DFT results

Q: What does r2SCAN with half a core hole give for an O atom (neighbours Ga at 1.81 Å (which has 4 O), In at 2.04 Å (4 O), Zn at 2.40 Å (5 O); 3.43 Å from the defect) at an O vacancy (charge 0; the missing O was bonded to 1 In and 2 Zn; nearest metals In at 2.0 Å, Zn at 2.2 Å, Zn at 2.6 Å, Ga at 3.1 Å and Ga at 3.3 Å) in amorphous InGaZnO4 of low density (4.75 g/cm³) (remark: such values missed their lab check; a learned potential made the glass; includes a lasting rearrangement of the glass)?
A: The shift in the O K-edge absorption threshold with respect to the same atom without the defect is -0.68 eV and the O K-edge NEXAFS centroid shift referenced to the same atom without the defect is -0.33 eV.

Task: estimate the DD-PBE0 result for incorporated water (one molecule, as H2O or two hydroxyls) in amorphous In-Ga-Zn-O with [In]:[Ga]:[Zn] = 2:1:2 (mean over sites beside voids) (remark: a learned potential made the glass; not checked against measurements, and a related check on crystals missed).
Answer: relative energy of the two-OH form (intact molecule taken as zero) -0.20 eV

Q: What does r2SCAN give for germanium substituting for zirconium in monoclinic ZrO₂ [#14] (net spin 1 μB at charge -1 and 0 μB at charge -2) (remark: one charge is never the lowest (negative U); such energies were too low in their lab check)?
A: The vertical PL energy, conduction band electron captured by the defect at q = -1 is 0.34 eV and the vertical photoionisation energy for electron release from charge state -2 is 2.37 eV.

Task: estimate the r2SCAN on r2SCAN+rVV10 geometries result for the reaction Si-H + CH3OH → Si-OCH3 + H2 of one molecule with one Si-H bond in a-SiN:H with 20 at.% H (Si₄₄N₆₂H₂₆ model) (at one 1.47 Å bond picked for a low transition state, with the attacked Si bonded to 1 H and 3 N, and the leaving H to 1 Si) (remark: barely checked against measurements; the glass is a bond-switching model; probably about 0.2 eV too low, to judge by coupled cluster on molecules).
Answer: E_TS (vs. free gas + empty glass) 1.39 eV and activation barrier ΔE‡ referenced to the molecule's most stable precursor state at the bond 1.95 eV

Q: What does harmonic transition-state theory on rev-vdW-DF2 give for Al(N(CH₃)₂)2F* → Al(N(CH₃)₂)2* + F* on the Al-terminated Al₃Ta(110) surface (remark: this method missed its lab check on barriers)?
A: The log10(k_f/s⁻¹) at 200 °C is 5.1, the log10(k_f/s⁻¹) at 300 °C is 6.5, the log10(k_f/s⁻¹) at 400 °C is 7.6, the log₁₀(k_−1/s⁻¹), reverse step, per site with θ = 1 for each reacting adsorbate, T = 300 °C is 12.3 and the base-10 logarithm of the reactive sticking coefficient at 300 °C is 0.0.

Task: estimate the HSE06 on r2SCAN+rVV10 geometries result for t-Hf₀.₅Zr₀.₅O₂:Ca (P42/nmc) with 3.12% Ca on the cation sublattice and 1.56% charge-compensating V_O on the O sublattice (clamped to the polar phase's (001) plane at -2% biaxial strain, in its own lowest orientation, one quasi-random Zr16Hf15CaO63 cell) (remark: the same calculation in r2SCAN+rVV10 missed its lab check).
Answer: total energy relative to the ferroelectric orthorhombic (Pca2_1) film 27.5 meV per formula unit

Q: What does r2SCAN+rVV10 give for a freestanding HfO₂ membrane with (101) faces and 8 cation layers, derived from the polar oIII polymorph (Pca2_1) (polar axis c, 1×2 cell, with 3 × (F⁻ added on the positive face and O replaced by F on the negative face) per 73 Å² cell) (remark: not checked against measurements)?
A: The average metal–oxygen bond distance for O bonded to 3 cations at the negatively poled surface is 2.10 Å and the average Bader charge of O bonded to 3 cations at the negative polar face is -1.30 e.

Task: estimate the DD-r2SCAN result for the platinum interstitial in hexagonal GaN (net spin 0 μB at charge +2 and 1 μB at charge +1) (remark: a lower electronic state was found; such values missed their lab check).
Answer: photoluminescence linewidth at 0 K for recombination of a conduction-band electron with the defect in charge state +2 0.29 eV

Q: What does harmonic transition-state theory on optB88-vdW//rev-vdW-DF2 give for the reaction AlH(CH3)2* + IrF6* → AlH(CH3)2F* + IrF5* on Al/Ir-terminated IrAl(110) (remark: the same calculation in rev-vdW-DF2 missed its lab check on barriers; a bond is so stretched that an adsorbate may be little more than its pieces; the surface itself rearranges; the barrier may be far too high, as the path may not begin at the reactant's lowest pose; the saddle is mainly another motion than the bond's breaking; further bonds break past the saddle)?
A: The log10 k_fwd (s⁻¹ per site, unit coverages) at 200 °C is 3.4, the log10 k_fwd (s⁻¹ per site, unit coverages) at 300 °C is 5.0 and the log10 k_fwd (s⁻¹ per site, unit coverages) at 400 °C is 6.1.

Task: estimate the CCSD(T)//ωB97X-D3(BJ) result for the gas-phase dissociative electron attachment e⁻ + Nb(OMe) → Nb⁻ + OCH3 (remark: not checked against measurements; an atom's spin-orbit lowering may be too small).
Answer: thermodynamic threshold energy at 0 K 3.47 eV

Q: What does LAK on r2SCAN geometries give for an O atom (bonded to 4 In; 3.49 Å from the defect) at interstitial H (charge +1; as a hydroxyl; nearest metals Ga at 2.4 Å, In at 2.5 Å, Ga at 2.5 Å, In at 2.5 Å and In at 2.6 Å) in amorphous In-Ga oxide (In:Ga = 3:1) (remark: such values missed their lab check; a learned potential made the glass; the structure isn't a minimum in HSE06)?
A: The ¹⁷O quadrupole coupling C_Q (eQV_zz/h) is 1.73 MHz.

Q: What does DD-RSH-CAM give for interstitial O in YAl3N4 [Cm] (an ordered alloy) (remark: a lower state may be missing; a further charge may be stable; this method missed its lab check)?
A: The upper limit of the stable charge-state range is 0.00 e and the lowest value of q among the stable charge states is -2 e.

Task: estimate the PBE0-D3(BJ)//ωB97X-D3(BJ) result for the gas-phase negative-ion formation process ICl + e⁻ → Cl + I⁻ (remark: not checked against measurements).
Answer: thermodynamic threshold energy at 0 K -0.84 eV

Task: estimate the DD-r2SCAN result for the nitrogen interstitial paired with phosphorus substituting for carbon in 4H-SiC [#186] (in its lowest form at each charge) (remark: the pair may not be bound; its two charges lie on unlike sites or axes; not checked against measurements).
Answer: transition level ε(+2/0) measured from the VBM 1.01 eV, rate of change with pressure of E_T − E_V for the (+2/0) level 10 meV/GPa and pressure dependence of the (+2/0) level depth below E_C, d(E_C − E_T)/dP -7 meV/GPa

Q: What does BEEF-vdW on rescaled rev-vdW-DF2 geometries give for O substituting for one Al atom at a depth of 4.3 Å in Al/Rh-terminated RhAl(110) (O relaxes off the site) (remark: the same calculation in rev-vdW-DF2 missed its lab check on pure metals)?
A: The substitution energy of O for Al (O referenced to gas-phase H₂O minus H₂, Al to solid Al) is 5.23 eV.

Task: estimate the r2SCAN-D4//ωB97X-D3(BJ) result for the gas-phase dissociative electron attachment e⁻ + MoO2Cl2 → MoO2Cl⁻ + Cl (remark: not checked against measurements; a ground state's spin is unsure).
Answer: thermodynamic threshold energy at 0 K 2.06 eV